Simulation summary

Q: What does DFT-LDA give for CaZrNP (R3m)?
A: The density of states within about 0.2 eV of the Fermi level is 0.168 states/eV per atom and the mean Fermi velocity is 5.415 10⁵ m/s.